Calculated properties

1. trigonal NbYBe2SiGe (space group #156), 1 + 1 superlattice: DFT-PBE ρ_calc 5.432 g cm⁻³, mean nearest-neighbour distance 2.390 angstrom, lattice parameter a 3.766 angstrom, c-axis length 7.481 angstrom, mean Si–neighbor distance (3 nearest neighbors) 2.177 angstrom, mean Ge–neighbor distance (3 nearest neighbors) 2.184 angstrom
2. orthorhombic Au4Na2KCs (space group #47), 1 + 1 superlattice: DFT (LDA) enthalpy of formation -0.16 eV atom⁻¹
3. orthorhombic Sn5PbLaCa (space group #25), 1 + 1 superlattice: PET-OMat-S (machine-learned potential) enthalpy of formation -0.46 eV atom⁻¹
4. rhombohedral K2SeBr3Cl3 (space group #166), 2 + 2 superlattice: DFT (r2SCAN) (remark: doubtful) harmonic average of the effective mass of holes over crystal directions 1.521 m₀